Calculated properties

HSE06 run on Ta2Si2O7 [Cmc21] finished: calculated least direct gap = 2.01 eV, calculated band gap with spin-orbit coupling = 1.68 eV, density = 6.27 g/cm³, energy above competing phases = 601 meV/atom
HSE06 run on CdZnSb2 [P212121] finished: calculated least direct gap = 0.72 eV, calculated band gap with spin-orbit coupling = 0.46 eV
HSE06 run on AgGaTeS [Cc] finished: calculated least direct gap = 1.63 eV
r²SCANh run on Li3LaAs2 [P-3m1] finished: calculated least direct gap = 1.61 eV, calculated band gap with spin-orbit coupling = 1.08 eV, density = 4.45 g/cm³, energy above competing phases = -19 meV/atom
HSE06 run on AgCd2AlS4 [I-42m] finished: calculated least direct gap = 2.54 eV
HSE06+D3 run on Sr3Bi2Se6 [Cmcm] finished: calculated least direct gap = 2.32 eV, calculated band gap with spin-orbit coupling = 1.42 eV, density = 6.14 g/cm³, energy above competing phases = 51 meV/atom
HSE06 run on Ba2CuScO4 [P4/mmm] finished: calculated least direct gap = 3.54 eV, calculated band gap with spin-orbit coupling = 3.41 eV, density = 5.46 g/cm³, energy above competing phases = -41 meV/atom
HSE06 run on Sr2Sc2O5 [Cmce] finished: calculated least direct gap = 4.94 eV, calculated band gap with spin-orbit coupling = 4.89 eV, density = 5.03 g/cm³, energy above competing phases = 212 meV/atom
HSE06 run on Na6SrBr8 [Fm-3m] finished: calculated least direct gap = 5.50 eV
HSE06 run on AgAsS [Pnma] finished: calculated least direct gap = 0.77 eV, calculated band gap with spin-orbit coupling = 0.60 eV
HSE06 run on Cu2ZnGeTeSe3 [Cm] finished: calculated least direct gap = 0.66 eV
HSE06 run on kesterite Cu2ZnSiTe4 finished: calculated least direct gap = 1.48 eV, calculated band gap with spin-orbit coupling = 1.05 eV; vs experiment: Cu2ZnSiTe4 (stannite, I-42m): band gap = 1.47 eV (300 K, direct)
HSE06 run on perovskite LaInO3 finished: calculated least direct gap = 4.34 eV, density = 7.16 g/cm³, energy above competing phases = -15 meV/atom
HSE06 run on K3AuGe4 [Pmmn] finished: calculated least direct gap = 1.30 eV
HSE06 run on Zn2TeS [Pna21] finished: calculated least direct gap = 2.79 eV, calculated band gap with spin-orbit coupling = 2.61 eV; vs experiment: ZnS0.5Te0.5 (alloy): band gap = 2.36 eV
r²SCANh run on Bi3GaO6 [Cmc21] finished: calculated least direct gap = 3.97 eV, calculated band gap with spin-orbit coupling = 3.08 eV, density = 8.52 g/cm³, energy above competing phases = 69 meV/atom
HSE06 run on SrHgO2 [R-3m] finished: calculated least direct gap = 4.26 eV, calculated band gap with spin-orbit coupling = 3.98 eV, density = 6.52 g/cm³, energy above competing phases = -193 meV/atom
HSE06 run on Na3SbTe3 [P213] finished: calculated least direct gap = 2.12 eV, calculated band gap with spin-orbit coupling = 1.88 eV
HSE06 run on CdIn4As4S [R3m] finished: calculated least direct gap = 0.48 eV, calculated band gap with spin-orbit coupling = 0.35 eV
HSE06 run on Ba4Nb2WO12 [R-3m] finished: calculated least direct gap = 4.09 eV
HSE06 run on RbInTe2 [I4/mcm] finished: calculated least direct gap = 2.19 eV, calculated band gap with spin-orbit coupling = 1.63 eV
HSE06 run on SrBe2P2 [I4/mmm] finished: calculated least direct gap = 1.49 eV, calculated band gap with spin-orbit coupling = 1.28 eV, density = 3.33 g/cm³, energy above competing phases = -118 meV/atom
HSE06 run on Ga4V2O9 [P-3c1] finished: calculated least direct gap = 2.49 eV, density = 5.92 g/cm³, energy above competing phases = 50 meV/atom
HSE06 run on Ag3PTe4 [Pmn21] finished: calculated least direct gap = 0.74 eV, density = 5.85 g/cm³, energy above competing phases = 32 meV/atom
HSE06 run on ZnTiNb2O8 [C2/c] finished: calculated least direct gap = 4.58 eV, calculated band gap with spin-orbit coupling = 4.50 eV
HSE06 run on BaZn(CN2)2 [Pbca] finished: calculated least direct gap = 5.10 eV, calculated band gap with spin-orbit coupling = 4.98 eV
HSE06 run on AgZnInSe3 [C2221] finished: calculated least direct gap = 1.22 eV, calculated band gap with spin-orbit coupling = 1.14 eV, density = 5.50 g/cm³, energy above competing phases = 16 meV/atom
HSE06 run on Ag2CdGeSeS3 [Cm] finished: calculated least direct gap = 1.42 eV, calculated band gap with spin-orbit coupling = 1.40 eV, density = 4.97 g/cm³, energy above competing phases = 14 meV/atom
HSE06 run on KHg(OCN)3 [Pnma] finished: calculated least direct gap = 4.91 eV, calculated band gap with spin-orbit coupling = 4.76 eV
HSE06 run on ScTa3O9 [P21/m] finished: calculated least direct gap = 5.03 eV, calculated band gap with spin-orbit coupling = 4.90 eV
r²SCAN run on SiSe [P21/c] finished: calculated least direct gap = 0.53 eV
HSE06 run on rhombohedral PbZrO3 [R3m] finished: calculated least direct gap = 4.18 eV, calculated band gap with spin-orbit coupling = 3.92 eV